DFT results

[SevenNet-0 (machine-learned potential)] tetragonal Au2 Co8 Sc1 Ti1 (P-4m2): mixing energy relative to TiCo4Au and ScCo4Au in the F-43m structure = 1.117 meV per atom